Simulation summary

Task: estimate the r²SCAN+rVV10 result for h-BN-like GaN with 41.7% Sc substitution on the cation sublattice, layers constrained to be planar (film constrained in plane to the (0001) net of the wurtzite phase, equibiaxial strain +3%, alloy modeled by one Ga<sub>28</sub>Sc<sub>20</sub>N<sub>48</sub> SQS) (remark: not checked against measurements).
Answer: energy relative to the wurtzite film 117.2 meV per formula unit

Q: What does binary-encounter-Bethe (BEB) theory on Hartree-Fock orbitals with an ωB97M-V threshold give for gaseous AuCl(NH3) (name: amminechlorogold) (remark: not checked against measurements; Hartree-Fock's electronic state may differ from DFT's)?
A: The total electron-impact ionization cross section at 10 eV is 0.394 Å², the total electron-impact ionization cross section at 12 eV is 1.35 Å², the total electron-impact ionization cross section at 15 eV is 3.14 Å², the total electron-impact ionization cross section at 20 eV is 5.89 Å², the total electron-impact ionization cross section at 30 eV is 9.65 Å² and the total electron-impact ionization cross section at 50 eV is 12.6 Å².

Task: estimate the r2SCAN result for an O atom (bonded to 1 In, 1 Ga and 1 Zn; 2.40 Å from the defect) at an O vacancy (charge 0; the missing O was bonded to 1 In, 1 Ga and 1 Zn; nearest metals Zn at 1.7 Å, In at 1.7 Å, Ga at 2.8 Å, In at 3.1 Å and Ga at 3.3 Å) in amorphous InGaZnO4 of low density (5.24 g/cm³) (remark: not checked against measurements; a learned potential made the glass; with the core hole its sign may differ).
Answer: initial-state O 1s binding-energy shift (relative to its element's mean in the defect-free film) 0.24 eV and initial-state O 1s binding-energy shift (relative to the same atom without the defect) 0.55 eV

Q: What does r2SCAN give for a defect pair of a Ge substitutional on Si and a missing N atom in beta-Si<sub>3</sub>N<sub>4</sub> (P6<sub>3</sub>/m) (N site surrounded by 3 Si atoms averaging 1.74 Å away, m<sub>tot</sub>(q = -1) = 0 μB, m<sub>tot</sub>(q = -2) = 1 μB, q = -1 not in its ground-state configuration) (remark: from an extrapolated curve; such barriers missed their lab check, and real ones can be far lower)?
A: The classical capture barrier from the configuration-coordinate curves (electron capture at charge -1) is 0.00 eV.

Task: estimate the LAK result for Cs<sub>7</sub>O (P-6m2) (relaxed using the r2SCAN functional).
Answer: ballistic conductance per area (across the (0001) plane) 0.0928 ×10¹⁵ S/m², ballistic conductance per area (across the (10-10) plane) 0.0967 ×10¹⁵ S/m², ballistic conductance per area (across the (11-20) plane) 0.0990 ×10¹⁵ S/m² and ballistic conductance per area (across the (10-11) plane) 0.103 ×10¹⁵ S/m²

Q: What does r²SCAN+rVV10 give for Pca2₁ ZrO<sub>2</sub> with 3.12% Mg on cation sites, compensated by vacancies on 1.56% of O sites ((111) layer biaxially strained by -1%, one Zr<sub>31</sub>MgO<sub>63</sub> quasirandom cell, no configurational averaging) (remark: not checked against measurements)?
A: The lattice constant a is 5.240 Å, the lattice constant b is 5.047 Å and the lattice constant c is 5.075 Å.

Task: estimate the ωB97X-D3(BJ) result for the reactant complex of the gas-phase abstraction Mo(PhEt)2 + H → Mo(cyclo[C(CHCH3)CHCHCHCHCH])(PhEt) + H2 (doublet; PhEt: ethylbenzene).
Answer: C-H distance (bond that the reaction breaks) 1.10 Å, C-H Mayer bond order (bond that the reaction breaks) 0.94, H-H distance (bond that the reaction forms) 4.92 Å and H-H Mayer bond order (bond that the reaction forms) 0.00

Task: estimate the detailed balance with unit sticking on RPBE//rev-vdW-DF2 result for IrCp(CO)2 adsorbed on Ir(211) (remark: the same calculation in rev-vdW-DF2 missed its lab check on binding energies; a pose with a barely broken bond is lower; some starts fell apart, so it may be short-lived).
Answer: log10 of the desorption rate constant in s⁻¹ (200 °C) -8.9, log10 of the desorption rate constant in s⁻¹ (300 °C) -4.1 and log10 of the desorption rate constant in s⁻¹ (400 °C) -0.7

Q: What does r²SCAN+rVV10 give for the etch step (*O)3Si(OH) + HF(g) → (*O)3SiF + H2O(g) (HF replacing OH, with a neighbouring group of the surface as the proton's relay) on α-quartz SiO2(10-10) with 7.6 vicinal silanols per nm² (1.31 nm² cell)?
A: The length of the new Si-F bond in the product is 1.59 Å and the length of the new O-H bond in the product is 0.96 Å.

Task: estimate the rev-vdW-DF2 result for the molybdenum (111) surface with adsorbed CH<sub>2</sub>CHCH<sub>2</sub> (simulation cell of 1.2 nm² in the surface plane).
Answer: work function (5.8 per nm²) 3.69 eV and mean Bader charge per adsorbate (5.8 per nm²) -0.70 e

Q: What does r²SCAN+rVV10//rev-vdW-DF2 give for an adlayer of Me-amd on Si-terminated MnP-type RhSi(011) (axes b < a < c) (1.58 nm² cell, Me-amd: N,N'-dimethylacetamidinate) (remark: not checked against measurements; a forced packing, past saturation)?
A: The mean formation energy per adsorbate (5.1 per nm², against CH4(g), NH3(g) and H2(g)) is 4.54 eV.

Q: What does r²SCAN+rVV10 give for cation-deficient wurtzite Al<sub>0.75</sub>Sc<sub>0.25</sub>N with 2.08% of cation sites vacant to compensate Hf on 6.25% of cation sites ((0001) layer biaxially strained by -1%, one Al<sub>32</sub>Sc<sub>12</sub>Hf<sub>3</sub>N<sub>48</sub> quasirandom cell, no configurational averaging)?
A: The effective coordination number of N is 3.7 and the mean bond length of N is 1.934 Å.

Q: What does r2SCAN give for the Al vacancy on Al-terminated D513 Ni2Al3(0001) (without reconstruction, thermodynamically most stable termination) (remark: this method missed its lab check on pure metals' adatoms; this ideal face wouldn't be stable in equilibrium)?
A: The migration barrier is 1.21 eV and the activation energy of diffusion, formation plus migration (stoichiometric crystal at 300 °C) is 2.86 eV.

Task: estimate the DD-PBE0 on HSE06 geometries result for a defect pair of a Fe substitutional on Ga and a H interstitial defect in hexagonal GaN (charge 0, spin 2, about Cs symmetry, nucleus: Ga with 4 N at 1.93 to 1.96 Å, 2.75 Å from the atom with the most spin, mean of 2 alike).
Answer: quadrupole coupling eQVzz/h of ⁶⁹Ga -7.13 MHz and net spin on the atom (in its Voronoi cell) 0.002 electrons

Q: What does r2SCAN give for cation–anion codoped Pca2₁ Hf<sub>0.5</sub>Zr<sub>0.5</sub>O<sub>2</sub> (V on 6.25% of cation sites, N on 3.12% of anion sites) (zero external stress, one Hf<sub>15</sub>Zr<sub>15</sub>V<sub>2</sub>O<sub>62</sub>N<sub>2</sub> SQS supercell, one domain, index 1 for the long axis and 3 for the polar axis, pointing along P relative to fluorite) (remark: not checked against measurements; functionals disagree widely)?
A: The piezoelectric constant d33 is -1.5 pm/V and the piezoelectric constant d33,f of a clamped film (along c) is -4.11 pm/V.

Task: estimate the transition-state theory on HSE06-D3(BJ)//r²SCAN+rVV10 with a ωB97M-V cluster correction result for the etch step (*Ge)2(*GeH)GeH + H2O(g) → (*Ge)2(*GeH)Ge(OH) + H2(g) (H2O replacing H) on Ge(100)-(2×1), with one H on each dimer atom (1.28 nm² cell) (remark: r2SCAN+rVV10 missed its lab check on barriers).
Answer: log10 of the rate of crossing the barrier in s⁻¹ (from the gas at 1 Torr, per free site, 25 °C) -27.2, log10 of the rate of crossing the barrier in s⁻¹ (from the gas at 1 Torr, per free site, 250 °C) -14.3, log10 of the rate of crossing the barrier in s⁻¹ (from the gas at 1 Torr, per free site, 600 °C) -7.3, log10 of the rate constant of crossing the barrier in s⁻¹ (from the adsorbed state, 25 °C) -21.7 and log10 of the rate constant of crossing the barrier in s⁻¹ (from the adsorbed state, 250 °C) -7.6

Task: estimate the PBEsol on HSE06 geometries result for a La substitutional on Zr in monoclinic ZrO<sub>2</sub> (P2<sub>1</sub>/c) (charge +1, spin 1, about C1 symmetry, nucleus: Zr with 7 O at 2.03 to 2.33 Å, 3.96 Å from the atom with the most spin) (remark: a lower, rearranged state exists; the isotropic part is numerically unsure by about 3 MHz; the isotropic part lacks core polarization).
Answer: isotropic ⁹¹Zr hyperfine coupling a -2.21 MHz

Q: What does harmonic transition-state theory on r²SCAN+rVV10//rev-vdW-DF2 give for loss of one I atom from adsorbed SiHI<sub>3</sub> to the surface, forming SiHI<sub>2</sub>* and I*, on Si-terminated TaSi<sub>2</sub>(10-12) (remark: the same calculation in rev-vdW-DF2 missed its lab check on barriers)?
A: The log10 of the forward rate constant in s⁻¹ (200 °C) is 10.1, the log10 of the forward rate constant in s⁻¹ (300 °C) is 10.5, the log10 of the forward rate constant in s⁻¹ (400 °C) is 10.8 and the log10 of the reaction probability per collision from the gas (300 °C) is -1.4.

Q: What does ωB97X-D3(BJ) give for gaseous SiCl2(OH)(CH2CH2CH3)?
A: The dipole moment is 1.00 D.

Q: What does optB88-vdW//rev-vdW-DF2 give for the SiHF<sub>2</sub>* → SiHF* + F* step on the Ni-terminated δ-Ni<sub>2</sub>Si(100) slab (axes b < a < c) (remark: the same calculation in rev-vdW-DF2 missed its lab check)?
A: The activation barrier from the adsorbed reactant is 1.06 eV.

Q: What does CCSD(T)//PBE0-D3(BJ) give for the gas-phase reaction RhI3 → RhI2 + I (remark: not checked against measurements; a large T1 diagnostic; the program warned about an electronic state; a ground state's spin is unsure)?
A: The reaction enthalpy at 298 K is 196.0 kJ/mol.

Q: What does unimolecular rate theory on PBE0-D3(BJ) give for gaseous Al(N(CH3)2)2(dmap) (10 Pa in 100 Pa of N2, dmap: 1-dimethylamino-2-propoxide) (remark: the same calculation in ωB97M-V missed its lab check on main-group rates)?
A: The log10 of the total one-step unimolecular decomposition rate in s⁻¹ (100 °C) is -9.8, the log10 of the total one-step unimolecular decomposition rate in s⁻¹ (200 °C) is -5.0, the log10 of the total one-step unimolecular decomposition rate in s⁻¹ (300 °C) is -1.9, the log10 of the total one-step unimolecular decomposition rate in s⁻¹ (400 °C) is 0.4 and the temperature at which the total one-step unimolecular decomposition rate reaches 0.01 s⁻¹ is 295 °C.

Task: estimate the a collision-limit estimate on ωB97M(2)//PBE0-D3(BJ) result for the gas-phase reaction Ir(tfac)3 → Ir(tfac)2 + tfac (tfac: trifluoroacetylacetonato) (remark: not checked against measurements).
Answer: log10 of an upper bound on the high-pressure rate constant in s⁻¹ (200 °C) -16.2, log10 of an upper bound on the high-pressure rate constant in s⁻¹ (300 °C) -9.5 and log10 of an upper bound on the high-pressure rate constant in s⁻¹ (400 °C) -4.9

Task: estimate the r²SCAN+rVV10 result for Ti-site-substituted TiO<sub>2</sub> of α-PbO<sub>2</sub> type containing 7 Ge per 8-formula-unit cell (stress-free C2 structure, one SQS configuration) (remark: not checked against measurements; the α-PbO2-type cell's phonons weren't tested).
Answer: mean bond length of Ge 1.893 Å, effective coordination number of Ge 5.9, mean bond length of Ti 1.938 Å and effective coordination number of Ti 5.8